First-principles data

Formula & System & Theory & Remark & Indium-115 quadrupolar coupling C_Q [MHz] \\
\hline
low-density a-InGaZnO4 (ρ = 5.24 g/cm³) & In atom (bonded to 5 O at 2.01 to 2.21 Å), defect-free, melt-quenched sample 2 & LAK on r2SCAN geometries & such values missed their lab check, which had only other elements; a learned potential made the glass & -350 \\